With r²SCAN, we obtain for the Cl–vacancy complex (Cl_C–v_C) in 4H-silicon carbide (4H structure, net charge +3, on one carbon site having 4 silicon atoms 1.89 Å away and another having 4 between 1.88 and 1.90 Å away) (remark: such values missed their lab check; the frozen core may make Si's shifts 10 to 20% too large) an initial-state Si 2p core-level binding energy shift relative to the pristine crystal for an atom 1.4 Å from the defect center of 1.38 eV, an initial-state ΔEB(Si 2p) w.r.t. perfect crystal (avg. of 2 atoms at r = 2.4 Å from defect center, lower-valued of 2 site types at this r) of 1.61 eV, a Si 2p BE shift vs. defect-free bulk in the initial-state approximation (single atom 2.4 Å from the defect centre, higher-valued of 2 environments at this distance) of 2.08 eV, an initial-state ΔEB(Si 2p), defective minus perfect crystal, for a single atom 3.4 Å from the defect centre (lower signed value of 2 site types there) of 0.67 eV and a Si 2p BE(defective) − BE(pristine), initial state only, 2-atom mean for the higher-valued of 2 kinds of site at 3.4 Å from the defect centre of 1.90 eV.